Simulation summary

ordered Rb<sub>1.5</sub>K<sub>0.5</sub>MnCl<sub>4</sub> (P-3m1) / HSE06 / largest sphere-integrated Mn moment magnitude: 4.28 μ_B
Fe<sub>5</sub>O<sub>4</sub>F<sub>8</sub> (Cmmm) / HSE06 / largest sphere-integrated Fe moment magnitude: 4.07 μ_B / largest sphere-integrated F moment magnitude: 0.15 μ_B
VGaBr<sub>4</sub> (C2/m) / HSE06 / largest sphere-integrated V moment magnitude: 2.54 μ_B / largest sphere-integrated Ga moment magnitude: 0.28 μ_B
NpFeI<sub>6</sub> (P-31m) / HSE06 / largest sphere-integrated Fe moment magnitude: 3.67 μ_B / largest sphere-integrated Np moment magnitude: 3.15 μ_B